Calculated properties

## AuSn4, (010)-cut slab, ~12 Å thick
DFT-PBEsol results
vacuum work function: 4.07 eV

## Au8Sb, (110)-cut slab, ≈13 Å thick, Au → Cu substitution at the outermost Au sites
hybrid DFT (HSE06) results
electronic density of states near the Fermi level (within about 0.2 eV): 0.277 states/eV per atom

## ErCoIn5 (P4/mmm, No. 123), Mn_Co, 1 out of 4
DFT (r2SCAN) results
remark: doubtful: it includes the strain energy of another functional's geometry
ΔE_sub: 0.07 eV

## alpha-PbO2-type stannic oxide (Pbcn, No. 60), Br_O, 1 out of 16
BEEF-vdW results
calculated E_LUMO − E_HOMO: 0.000 eV

## (001)-oriented TaV2Si6 surface (C222, No. 21), 19.2 Å thick
hybrid DFT (HSE06) results
calculated band gap: 0.00 eV

## (11-20)-oriented FrZnBi surface (P-6m2, No. 187), 4.7 Å thick
hybrid DFT (HSE06) results
calculated band gap: 1.38 eV

## BaCaMn4Bi4 (Pm)
PBEsol+DMFT results
remark: not the ground state
largest screened d-shell local moment in the paramagnetic phase: 3.924 μ_B
maximum equal-time d-shell moment: 4.001 μ_B

## (100)-oriented MoAl4 surface (I4/m, No. 87), 6.5 Å thick
hybrid DFT (HSE06) results
remark: doubtful: it includes the strain energy of another functional's geometry
surface energy per unit area: 1.98 J m⁻²

## (311)-oriented Ti3Sb surface (Pm-3m, No. 221), 12.4 Å thick
SG4 results
vacuum work function: 3.66 eV

## HfZrNb3MoN6 (Amm2, No. 38)
DFT (r2SCAN) results
E_f: -1.30 eV atom⁻¹

## Ti2Ni3Si4 (P21/c)
DFT (r2SCAN) results
electronic density of states near the Fermi level (within about 0.4 eV): 0.436 states/eV per atom

## Ti3MnPd4 (P4/mmm, No. 123)
DFT-PBEsol results
length of lattice vector a: 3.086 angstrom
c: 12.10 angstrom
volumetric mass density: 8.996 g/cm³
mean distance to the closest neighbouring atom: 2.605 angstrom
minimum interatomic distance: 2.601 angstrom